{"compound": "monoclinic Li5O4Sb", "space_group": "No. 12", "method": "DFT-r2SCAN", "density [g/cm3]": 3.329, "nearest-neighbor distance averaged over all atoms [Å]": 1.981, "cell parameter a [Å]": 4.756, "b-axis lattice constant [Å]": 9.953, "c lattice constant [Å]": 4.724, "∠(a, c) of the conventional cell [deg]": 100.4}
{"compound": "hexagonal FSeY", "space_group": "No. 194", "method": "DFT-HSE06", "density [g/cm3]": 4.840, "nearest-neighbor distance averaged over all atoms [Å]": 2.595, "cell parameter a [Å]": 4.080, "c lattice constant [Å]": 17.79, "average distance from the Se site to its 4 nearest neighbors [Å]": 2.844}
{"compound": "hexagonal SSeW", "space_group": "No. 187", "system": "0% unlike-species pairs, P-6m2 ordering", "method": "r2SCAN+D3(BJ)", "density [g/cm3]": 8.500, "nearest-neighbor distance averaged over all atoms [Å]": 2.469}
{"compound": "tetragonal Al2MnRh3", "space_group": "No. 123", "method": "DFT-PBEsol", "remark": "not the ground state", "density [g/cm3]": 8.702, "nearest-neighbor distance averaged over all atoms [Å]": 2.566, "cell parameter a [Å]": 2.985, "c lattice constant [Å]": 8.946, "average distance from the Rh site to its first coordination shell [Å]": 2.720}
{"compound": "Hf4TiSe8Te2", "space_group": "P3m1", "method": "r2SCAN+rVV10", "density [g/cm3]": 7.114, "nearest-neighbor distance averaged over all atoms [Å]": 2.674, "cell parameter a [Å]": 3.755, "c lattice constant [Å]": 31.52, "average distance from the Ti site to its 6 nearest neighbors [Å]": 2.602}
{"compound": "tetragonal Ag2Pt5V", "space_group": "No. 139", "method": "DFT-r2SCAN", "density [g/cm3]": 16.72, "nearest-neighbor distance averaged over all atoms [Å]": 2.718, "cell parameter a [Å]": 3.939, "c lattice constant [Å]": 15.90, "average distance from the Pt site to its 12 nearest neighbors [Å]": 2.781}
{"compound": "tetragonal Cs3Se4Ta", "space_group": "No. 121", "method": "DFT-HSE06", "density [g/cm3]": 3.619, "nearest-neighbor distance averaged over all atoms [Å]": 2.842, "cell parameter a [Å]": 7.626, "c lattice constant [Å]": 14.13, "average distance from the Se site to its first coordination shell [Å]": 2.396}
{"compound": "Al5P2As2Sb", "space_group": "R3m", "method": "DFT-r2SCAN", "density [g/cm3]": 3.369, "nearest-neighbor distance averaged over all atoms [Å]": 2.429, "cell parameter a [Å]": 4.023, "c lattice constant [Å]": 49.43, "average distance from the Al site to its 4 nearest neighbors [Å]": 2.469}
{"compound": "rhombohedral GeSc2Se2Te2", "space_group": "No. 166", "method": "DFT-r2SCAN", "density [g/cm3]": 4.547, "nearest-neighbor distance averaged over all atoms [Å]": 2.674, "cell parameter a [Å]": 3.861, "c lattice constant [Å]": 48.85, "average distance from the Sc site to its 6 nearest neighbors [Å]": 3.220}
{"compound": "InSbSe4", "space_group": "P2/c", "method": "rVV10", "density [g/cm3]": 5.559, "nearest-neighbor distance averaged over all atoms [Å]": 2.628}
{"compound": "orthorhombic As2HfSn2Zr", "space_group": "No. 46", "method": "DFT-r2SCAN", "density [g/cm3]": 8.425, "nearest-neighbor distance averaged over all atoms [Å]": 2.786, "cell parameter a [Å]": 7.821, "b-axis lattice constant [Å]": 7.825, "c lattice constant [Å]": 16.93}
{"compound": "orthorhombic GaSSe", "space_group": "No. 53", "method": "DFT-HSE06", "density [g/cm3]": 4.046, "nearest-neighbor distance averaged over all atoms [Å]": 2.297, "cell parameter a [Å]": 6.208, "b-axis lattice constant [Å]": 4.892, "c lattice constant [Å]": 9.770, "average distance from the Ga site to its 5 nearest neighbors [Å]": 2.473}
{"compound": "tetragonal GeO4Ti", "space_group": "No. 82", "method": "DFT-HSE06", "density [g/cm3]": 2.384, "c lattice constant [Å]": 8.094, "average distance from the Ti site to its 4 nearest neighbors [Å]": 1.794}
{"compound": "hexagonal Cu6NbTi2", "space_group": "No. 191", "method": "DFT-r2SCAN", "density [g/cm3]": 7.970, "nearest-neighbor distance averaged over all atoms [Å]": 2.461, "cell parameter a [Å]": 7.340, "c lattice constant [Å]": 2.545, "average distance from the Nb site to its 14 nearest neighbors [Å]": 2.738}
{"compound": "γ′-Co3Ti", "system": "+3% isotropic strain within the (110) plane", "method": "DFT-PBEsol", "density [g/cm3]": 7.977, "nearest-neighbor distance averaged over all atoms [Å]": 2.466, "shortest Ti nearest-neighbour distance [Å]": 2.466, "distance from Ti to its farthest first-shell neighbor [Å]": 2.590, "strain perpendicular to the (110) plane [%]": -1.938}
{"compound": "trigonal ErO8Tl3V2", "space_group": "No. 164", "method": "DFT-PBEsol", "density [g/cm3]": 7.277, "nearest-neighbor distance averaged over all atoms [Å]": 1.948, "cell parameter a [Å]": 5.923, "c lattice constant [Å]": 7.588, "average distance from the Tl site to its first coordination shell [Å]": 2.883}